Calculated properties

At the DFT-HSE06 level, Fe_In near the a-HfO2/a-In3GaZn2O8 interface (0.7 Å from interface 2 in a-In3GaZn2O8, coordinated by 6 O) (remark: one site in one model; this method missed its lab check) shows a Fermi-contact term A_iso for Fe-57, atom of highest spin density, q = +1 of -18.2 MHz.